Simulation summary

AgAlTe2 (#122), Ni-on-Ag substitution, 1 in 8
functional: HSE06
energy of substitution: 0.0 eV

Zr2NbCN2(10-10) (#164), 11.1 Å film
functional: HSE06
remark: doubtful: it includes the strain energy of another functional's geometry
specific surface energy: 2.4 J m⁻²

Hf6Al2N(111) (#225), 20.1 Å film
functional: HSE06
remark: doubtful: it includes the strain energy of another functional's geometry
specific surface energy: 2.0 J m⁻²

AuCu3(100) (#139), 3.7 Å film
functional: OFR2
remark: doubtful: it includes the strain energy of another functional's geometry
specific surface energy: 1.5 J m⁻²

K5RbAu2Br4 (C2)
functional: PBEsol
static dielectric constant ε0: 6

BaLaAuTe3 (Cmcm), Mn substituting for Au, 1 in 6
functional: r²SCAN+rVV10
remark: doubtful: the moment doesn't fit the electron count, so bands are partly filled on this k-mesh
net magnetic moment of the simulation cell (spin only): 4.996 μB
largest on-site spin moment: 4.367 μB

Zr2Co2Au (#127)
functional: HSE06
density of electronic states g(E) within roughly 0.4 eV on either side of the Fermi level: 0.639 states/eV per atom

ZrIrGa5 (#123)
functional: r²SCAN+SOC
density of electronic states g(E) within roughly 0.4 eV on either side of the Fermi level: 0.342 states/eV per atom

Ag7Al3 (#2), Pb-on-Al substitution (next to 12 Ag), 1 in 9
functional: r²SCAN+SOC
remark: doubtful: it includes the strain energy of another functional's geometry
energy of substitution: 0.8 eV

InGa2AlO6(11-20) (#148), 10.3 Å film
functional: HSE06
conduction band minimum below the vacuum level: 4.5 eV

HfPtSi2(010) (#31), 11.4 Å film
functional: PBEsol
E_vac − EF: 3.9 eV

Cd2Hg2SSe3 (#6), Cl-on-Se substitution (site 1 of 3), 1 in 12
functional: r2SCAN
unit-cell parameter a: 7.087 Å
lattice constant b: 4.325 Å
c lattice constant: 7.491 Å
avg. dopant–NN distance (4 neighbors): 2.911 Å
change in cell volume per atom: 1.408 %

LaZn2GaGe(100) (#44), 8.5 Å film
functional: HSE06
remark: doubtful: it includes the strain energy of another functional's geometry
specific surface energy: 0.9 J m⁻²

Cs3Ag3P2 (R-3m), neutral P vacancy, 32-atom cell, from the pure elements
functional: HSE06
remark: doubtful: it includes the strain energy of another functional's geometry
energy of formation: 2.8 eV

CaZn11 (#141), Mg-on-Zn substitution (site 1 of 3), 1 in 22
functional: PBEsol
density of electronic states g(E) within roughly 0.4 eV on either side of the Fermi level: 0.203 states/eV per atom

Ba7ZrCa4Au4 (#44), far pair
functional: vdW-DF2
density of electronic states g(E) within roughly 0.4 eV on either side of the Fermi level: 1.093 states/eV per atom

2H-MoTe2, Ir-on-Mo substitution, 1 in 8
functional: rVV10
remark: doubtful: it includes the strain energy of another functional's geometry
energy of substitution: 1.5 eV

UNiAs2 (#129), neutral interstitial H, 32-atom cell
functional: LDA
density of electronic states g(E) within roughly 0.4 eV on either side of the Fermi level: 1.564 states/eV per atom
spin polarisation near the Fermi level: 2.39 %
net magnetic moment of the simulation cell (spin only): 0.381 μB
largest on-site spin moment: 1.403 μB

Pt8Pd, film, in (110) orientation,, about 12 Å thick ({100} on the underlying cubic axes), with Ru for the outermost Pt
functional: HSE06
calculated band-gap energy: 0.0 eV

ZrAuIn(110) (#216), 11.3 Å film
functional: optB88-vdW
remark: doubtful: it includes the strain energy of another functional's geometry
specific surface energy: 1.8 J m⁻²

Fe2IrRh6 (C2/m), (001) surface, 19.3 Å film
functional: LDA
density of electronic states g(E) within roughly 0.2 eV on either side of the Fermi level: 1.393 states/eV per atom
spin polarisation near the Fermi level: 13.03 %
largest on-site spin moment: 3.006 μB

Ru2GaB (#11), Zn-on-Ga substitution, 1 in 8
functional: PBEsol
density of electronic states g(E) within roughly 0.4 eV on either side of the Fermi level: 0.421 states/eV per atom

Zr4FeAg(101) (#124), 8.4 Å film
functional: HSE06
remark: doubtful: it includes the strain energy of another functional's geometry
specific surface energy: 1.7 J m⁻²

InGaAl3P5(11-20) (#160), 3.9 Å film
functional: PBEsol
specific surface energy: 0.7 J m⁻²